Simulation summary

According to r2SCAN+rVV10 on rescaled PBEsol geometries, the (221) face of Al₃Sc (L12 structure, unreconstructed, vicinal to (111), lowest-energy edge termination in PBEsol at midway chemical potentials, whose least coordinated atom is Sc with 7 neighbours, with 0.33 more Sc atoms per period than the crystal and its terraces would have) (remark: not checked against measurements) has a work function of 4.0 eV.
According to r2SCAN+rVV10//rev-vdW-DF2, the (110) surface of TiSi2 (space group Fddd) (outer planes as cut: Si2/Ti2/Si2/Si2 at depths of 0.0/0.7/1.4/2.1 Å, axes: 4.8 × 8.3 × 8.5 Å) (remark: not checked against measurements) has a work function of 4.2 eV. As measured, TiSi2 (Fddd) has a work function of 3.95 eV.
According to RPBE//rev-vdW-DF2, the (001) surface of RhSi (space group Pnma) (outer planes as cut: Rh/Si/Si/Rh at depths of 0.0/0.9/1.7/2.6 Å, axes: 5.6 × 3.1 × 6.4 Å) (remark: not checked against measurements) has a work function of 4.4 eV.
At the optB88-vdW//rev-vdW-DF2 level, the (110) face of PtSi (space group Pnma) (outer planes as cut: Si/Pt/Pt/Si at depths of 0.0/0.5/0.6/1.1 Å, axes: 5.7 × 3.6 × 6.0 Å) (remark: not checked against measurements) shows a work function of 5.1 eV. Experiment gives PtSi (Pnma) a work function of 4.97 eV.
At the RPBE on rescaled PBEsol geometries level, the (7 -1 1) free surface of TiN (space group Fm-3m) (unreconstructed stepped surface with (100) terraces, edge termination ranked second in stability by PBEsol at midpoint chemical potentials, minimum coordination number 3 (on Ti), N-deficient by 0.5 atoms per period vs. bulk and terraces) (remark: not checked against measurements) shows a work function of 3.0 eV.
At the RPBE//rev-vdW-DF2 level, the (111) face of CoSi₂ (space group Fm-3m) (outer planes as cut: Si/Si/Co/Si at depths of 0.0/1.5/2.3/3.1 Å) (remark: not checked against measurements) shows a work function of 5.4 eV. Experimentally, CoSi2 (Fm-3m) has a work function of 4.4 eV (approximate mid-value of reported values).
According to r2SCAN+rVV10//rev-vdW-DF2, the (111) surface of NiSi (space group Pnma) (outer planes as cut: Ni/Si/Si/Ni at depths of 0.0/0.1/0.2/0.3 Å, axes: 5.2 × 3.4 × 5.6 Å) (remark: not checked against measurements) has a work function of 4.8 eV. As measured, NiSi (Pnma) has a work function of 4.82 eV.
At the optB88-vdW//rev-vdW-DF2 level, the (101) surface of ZrAl3 (space group I4/mmm) (outer planes as cut: Al/Al/Al/Al at depths of 0.0/0.5/1.0/1.5 Å, number 1 by rising energy of 2 such terminations, which differ deeper down, axes: 4.0 × 4.0 × 17.3 Å) (remark: not checked against measurements) shows a work function of 4.7 eV. As measured, ZrAl3 (phase not stated) has a work function of 3.31 eV (1400 K, approximate).